Simulation summary

- InAlO$_{3}$ [P6$_{3}$/mmc, hexagonal], magnesium dopant on an aluminum site, 1 in 6: AM05 (remark: doubtful: the moment doesn't fit the electron count, so bands are partly filled on this k-mesh) total spin moment m$_{s}$ of the cell 0.637 μB, largest on-site spin moment 0.108 μB